Relaxed structures from a DFT study of the aqueous equilibrium [As(C3H2O4)(OH)4]⁻ ⇌ [AsO2(C3H2O4)(OH)]²⁻ + H2O + H⁺; ligand, in any protonation state: malonate

They can include metastable forms and fragments. Learned potentials proposed many of the starting structures.

A dissolved species (1 As, 3 C, 3 H and 7 O atoms, charge -2, singlet), relaxed in B3LYP-D4 in a continuum of water:
14
pbc="F F F"
As 0.072 1.498 -1.525
O -1.261 0.865 -0.385
C -1.373 -0.275 0.296
O -2.396 -0.469 0.938
C -0.242 -1.281 0.293
C 0.724 -1.047 1.482
O 1.427 0.011 1.465
O 0.76 -1.913 2.381
H 0.333 -1.216 -0.64
H -0.686 -2.278 0.382
O -0.556 2.938 -2.032
O 1.359 1.802 -0.381
O 0.437 0.299 -2.604
H 1.403 1.066 0.331

A dissolved species (1 As, 3 C, 7 H and 9 O atoms, charge -2, singlet), relaxed in B3LYP-D4 in a continuum of water:
20
pbc="F F F"
As -1.167 0.81 0.82
O 0.391 -0.482 0.464
C 0.511 -1.294 -0.54
O -0.444 -1.86 -1.099
C 1.92 -1.446 -1.053
C 2.323 -0.234 -1.928
O 3.439 -0.308 -2.5
O 1.523 0.741 -2.016
H 2.629 -1.499 -0.214
H 2.019 -2.361 -1.653
O 0.137 1.878 1.548
O -2.336 -0.43 0.15
O -0.826 1.549 -0.798
O -1.327 0.055 2.498
O -2.506 2.013 1.056
H 0.298 1.582 2.458
H -1.81 -1.087 -0.366
H 0.03 1.219 -1.168
H -1.914 -0.712 2.407
H -2.891 1.865 1.933

A dissolved species (1 As, 3 C, 7 H and 9 O atoms, charge -2, singlet), relaxed in B3LYP-D4 in a continuum of water:
20
pbc="F F F"
As 0.342 0.791 1.526
O -1.945 -0.119 -2.575
C -1.397 -1.231 -2.795
O -1.888 -2.17 -3.478
C 0.01 -1.486 -2.205
C 0.464 -0.381 -1.279
O 0.038 -0.486 -0.064
O 1.172 0.554 -1.7
H -0.01 -2.446 -1.67
H 0.714 -1.574 -3.046
O -1.387 1.336 1.201
O -0.352 -0.569 2.54
O 0.585 1.909 2.941
O 1.047 2.067 0.462
O 1.987 -0.004 1.684
H 1.205 1.653 -0.426
H -1.32 -0.535 2.485
H 0.212 1.483 3.727
H -1.345 2.086 0.587
H 1.868 -0.879 2.086

A dissolved species with 12 outer waters (1 As, 3 C, 31 H and 21 O atoms, charge -2, singlet), relaxed in B3LYP-D4 in a continuum of water:
56
pbc="F F F"
As -1.181 0.069 0.336
O 0.393 -1.124 0.021
C 0.673 -1.825 -1.037
O -0.172 -2.315 -1.799
C 2.152 -1.93 -1.312
C 2.691 -0.596 -1.853
O 3.937 -0.528 -2.042
O 1.876 0.336 -2.091
H 2.697 -2.171 -0.387
H 2.356 -2.716 -2.053
O -0.029 0.95 1.493
O -2.2 -0.931 -0.792
O -0.543 1.129 -0.998
O -1.607 -0.99 1.785
O -2.546 1.236 0.584
H -0.121 0.563 2.379
H -1.61 -1.561 -1.276
H 0.313 0.787 -1.352
H -2.465 -1.468 1.642
H -2.765 1.302 1.539
O 5.59 -2.62 -1.471
H 4.986 -1.863 -1.676
H 6.473 -2.299 -1.706
O 2.692 0.914 1.146
H 3.015 1.639 1.701
H 1.708 0.967 1.208
O 2.973 -1.594 2.402
H 2.045 -1.884 2.546
H 2.898 -0.718 1.965
O -4.882 -1.19 -0.728
H -5.141 -0.25 -0.795
H -3.9 -1.14 -0.84
O -4.641 1.624 -1.071
H -3.903 1.518 -0.417
H -5.11 2.429 -0.806
O -4.076 -2.193 1.705
H -4.544 -1.817 2.466
H -4.519 -1.804 0.912
O -0.472 3.677 1.672
H -0.339 2.705 1.586
H -1.339 3.833 1.269
O -2.434 1.836 -2.923
H -3.264 1.821 -2.405
H -1.749 1.564 -2.27
O -2.822 0.961 3.401
H -2.357 0.156 3.083
H -3.693 0.646 3.687
O 2.816 2.934 -2.253
H 3.761 2.734 -2.416
H 2.425 2.03 -2.201
O 0.364 -2.541 2.866
H 0.163 -2.565 3.813
H -0.351 -1.984 2.468
O 5.354 1.711 -2.648
H 4.829 0.888 -2.47
H 5.593 1.657 -3.586

A dissolved species with 12 outer waters (1 As, 3 C, 27 H and 19 O atoms, charge -2, singlet), relaxed in B3LYP-D4 in a continuum of water:
50
pbc="F F F"
As 0.776 0.448 -1.109
O -0.266 -0.065 0.31
C -0.193 -1.088 1.164
O -0.912 -1.055 2.152
C 0.754 -2.234 0.901
C 2.1 -2.025 1.633
O 2.994 -1.351 1.027
O 2.227 -2.531 2.767
H 0.938 -2.341 -0.174
H 0.279 -3.139 1.295
O 0.082 1.903 -1.515
O 2.302 0.765 -0.344
O 0.838 -0.768 -2.231
H 2.61 -0.064 0.146
O 4.255 -2.091 4.54
H 3.511 -2.236 3.902
H 3.889 -1.51 5.223
O -2.919 0.934 1.81
H -2.184 0.317 2.013
H -2.511 1.637 1.25
O 5.365 -0.718 2.316
H 5.175 -1.117 3.19
H 4.545 -0.929 1.812
O -2.668 -3.062 -0.052
H -2.141 -2.87 -0.861
H -3.233 -2.267 0.044
O 1.644 4.13 -1.263
H 1.55 4.632 -2.086
H 1.118 3.304 -1.407
O -1.838 2.896 0.164
H -2.537 3.212 -0.429
H -1.163 2.487 -0.436
O -1.988 1.821 -3.284
H -1.222 1.852 -2.658
H -2.47 2.647 -3.13
O 3.178 -2.24 -1.763
H 3.269 -2.034 -0.813
H 2.357 -1.755 -2.006
O -1.409 -2.343 -2.44
H -0.59 -1.804 -2.335
H -2.119 -1.673 -2.592
O -3.421 -0.458 -2.655
H -3.699 -0.429 -1.712
H -2.953 0.392 -2.829
O -0.067 5.037 0.785
H 0.586 4.815 0.084
H -0.757 4.35 0.665
O -4.178 -0.664 0.026
H -3.776 -0.044 0.693
H -5.128 -0.675 0.213
